DFT results

We ran HISS on C₄H₄N₈ (P2₁/c) (remark: doubtful) and found that its directionally averaged hole effective mass (harmonic mean) is 3.014 m_0.
When chalcostibite copper antimony disulphide (Pnma) (at 4.5 GPa) is calculated with PBEsol, the directionally averaged hole effective mass (harmonic mean) is 2.023 m_0.
When InGa7Se5S3 (P3m1) (at 3 GPa) is calculated with rev-vdW-DF2, the directionally averaged hole effective mass (harmonic mean) is 0.222 m_0.
We ran mTASK on C₂₀H₁₇N₃O₃ (P1) (at 1 GPa) (remark: doubtful) and found that its directionally averaged hole effective mass (harmonic mean) is 5.633 m_0.